Calculated properties

DD-PBE0 on HSE06 geometries gives Ti_La in hexagonal lanthana (P-3m1) (q = 0, S = 1/2, approximate Cs symmetry) a net spin on all the La atoms of 0.01 electrons, a net spin on all the O atoms of 0.09 electrons and a net spin on all the Ti atoms of 0.90 electrons.